Simulation summary

intermediate in the gas-phase ligand-exchange reaction VCl4 + AlI3 → VCl3I + AlClI2, doublet, with both the old and the new bonds, off the path
functional: ωB97X-D3(BJ)
V-Cl distance (bond that the reaction breaks): 2.31 Å
V-Cl Mayer bond order (bond that the reaction breaks): 0.73
Al-I distance (bond that the reaction breaks): 2.54 Å
Al-I Mayer bond order (bond that the reaction breaks): 0.82
V-I distance (bond that the reaction forms): 2.82 Å
V-I Mayer bond order (bond that the reaction forms): 0.63